First-principles data

formula & symmetry & case & method & shortest Ar-Ni distance [Å] & shortest Ar-Si distance [Å] & distance of Ar from the nearest vacated Ni site [Å] \\
\hline
Ni$_{2}$Si & Pnma, #62 & Ar interstitial (Ar$_\text{i}$), another low site, Ar takes a site of Si and pushes that atom out, Ar next to 10 Ni and 1 Si, host Si/Ni displaced off the lattice sites, 0.21 Å from the nearest ideal Si site & r2SCAN & 2.29 & 2.90 & 3.5 \\